Calculated properties

With r2SCAN+rVV10, we obtain for monoclinic CsIn2Te4 (space group C2/m) a volume of 39.0 Å³ per atom. In the lab, CdS (P63mc) shows an electron affinity of 4.5 eV (n-type) and an ionisation energy of 7.21 eV. With r2SCAN+rVV10, we obtain for a wurtzite CdS(10-10) slab (space group P6_3mc) a χ (semilocal DFT) of 4.74 eV and an ionisation potential from a semi-local functional of 6.35 eV. Calculations on monoclinic Hf12Si13 (space group P2/m) with DFT-r2SCAN yield a bulk modulus of 153 GPa. Calculations on cubic I2NiO6 (space group Pa-3) with r2SCAN+U yield a maximum local magnetic moment of 1.71 μ_B, a net magnetization of 0.00 T and a magnetic energy difference ΔE = E_other − EFM (lowest-energy other order) of -1 meV per magnetic atom. Calculations on triclinic Mo2NaO5 (space group P-1) with DFT-r2SCAN yield a calculated E_gap of 0.00 eV. With DFT-r2SCAN, we obtain for a neutral vacant N site in monoclinic Hf17N11O19Ti (space group Cm) a total magnetic moment change ΔM upon vacancy formation of 1 μ_B. Calculations on rhombohedral As2Ca6Ga2Se5 (space group R-3m) with DFT-r2SCAN yield a high-frequency dielectric constant ε∞ (r2SCAN) of 7.11. Calculations on rhombohedral AlO3Rh (space group R3c) with DFT-r2SCAN yield a formation energy per atom of -2.07 eV per atom. With DFT-r2SCAN, we obtain for cubic Cd4Ni (space group Im-3m) a formation energy per atom of -0.01 eV per atom. Calculations on Hg2ZnBr2Cl2 (space group C2) with r2SCAN+rVV10 yield a calculated density of 6.05 g/cm3, an energy above the convex hull of competing phases of 47 meV atom⁻¹ and an E_coh per atom of 2.10 eV per atom. With r2SCAN+U, we obtain for a rhombohedral Ca4Fe14O25(0001) slab (space group R32) a surface energy σ of 1.52 J/m². Calculations on rhombohedral GaIn2O6Sc (space group R3) with DFT-r2SCAN yield a modulus of rigidity (G) of 80 GPa and a tensile modulus of 211 GPa. Calculations on an interstitial Ag atom in tetragonal GeO2 (space group I4/m) with DFT-r2SCAN (remark: may include the filling of a band) yield an Ag–host binding energy for a single guest atom of -1.65 eV. With DFT-r2SCAN, we obtain for tetragonal BCoFe (space group P4/mbm) a net magnetization of 1.24 μ_B/atom. With DFT-r2SCAN, we obtain for tetragonal SeZr (space group P4/nmm) a calculated density of 6.75 g/cm3, an energy above the convex hull of competing phases of 157 meV atom⁻¹, an E_coh per atom of 5.51 eV per atom and a density of states at the Fermi level of 0.65 per eV per atom. Calculations on rhombohedral INbO6 (space group R-3) with DFT-HSE06 yield a calculated E_gap of 3.20 eV. With band alignment (HSE06, as a correction to r2SCAN), we obtain for a triclinic O10Si2SnSr2Zr(110) slab (space group P-1) (against: GaN) a HSE06 CBO vs. GaN of 1.41 eV, a HSE06 valence band offset (hole barrier) from GaN of 1.20 eV and a limiting band-offset barrier for carriers from GaN at the most stable face (HSE06) of 1.20 eV. Calculations on monoclinic Ir3O7 (space group C2/c) with DFT-r2SCAN yield a volume of 10.6 Å³ per atom. Calculations on orthorhombic Co3Ga13K2 (space group Pmma) with DFT-PBEsol yield a formation energy per atom of -0.23 eV per atom. Calculations on tetragonal Hg3SeTe2 (space group P4_2/mmc) with r2SCAN+rVV10 yield a net magnetization of 0.00 μ_B/atom. Calculations on an interstitial Au atom in tetragonal BeO2Zn (space group I-42d) with a hydrogen-like model (on r2SCAN's band mass) (remark: a hydrogen-like estimate) yield an EC − ED of 0.07 eV. Calculations on triclinic Na8Li2H(CH3)(CN2)4 (space group P-1) with r2SCAN+rVV10 yield a formation energy per atom of -0.50 eV per atom. With r2SCAN+rVV10, we obtain for a rhombohedral In2ScSe4(0001) slab (space group R-3m) a WF of 3.95 eV. With DFT-r2SCAN, we obtain for trigonal Al2InO6Sc (space group P-3m1) a calculated density of 4.86 g/cm3, an energy above the convex hull of competing phases of 29 meV atom⁻¹ and an E_coh per atom of 6.11 eV per atom. Calculations on orthorhombic HfN2Ti2 (space group Immm) with DFT-r2SCAN yield a modulus of rigidity (G) of 142 GPa and a tensile modulus of 348 GPa. Calculations on MnTiN2 (space group P-3m1) with DFT-r2SCAN yield a maximum local magnetic moment of 3.64 μ_B, a net magnetization of 0.00 T, an absolute spin polarisation at the Fermi level of 0.00 % and a magnetic energy difference ΔE = E_other − EFM (lowest-energy other order) of -98 meV per magnetic atom. Calculations on monoclinic MnO6V2 (space group C2/c) with r2SCAN+U yield a calculated density of 3.32 g/cm3 and an energy above the convex hull of competing phases of -17 meV atom⁻¹. Calculations on Lu3GeNb3WO16 (space group P1) with r2SCANh yield a calculated density of 7.62 g/cm3 and an energy above the convex hull of competing phases of 60 meV atom⁻¹. With r2SCAN0, we obtain for tetragonal Ca15CuO16 (space group I-4m2) (remark: the magnetic order is undecided) a net magnetization of 0.03 μ_B/atom. With DFT-r2SCAN, we obtain for tetragonal Pd2Si2Th (space group I4/mmm) a calculated E_gap of 0.00 eV. Calculations on tetragonal Pd4Pt5Sc5Sn4Zn (space group I-4) with DFT (LDA) yield a modulus of rigidity (G) of 36 GPa and a tensile modulus of 101 GPa. With RPBE, we obtain for a trigonal BIr36Zn36(10-10) slab (space group P3m1) (slab: large) a DFT-RPBE adsorption energy E_ads of Cl of -0.72 eV, an OH adsorption energy (RPBE) of 0.31 eV and a RPBE adsorption energy difference ΔE_Cl − ΔE_OH of -1.04 eV.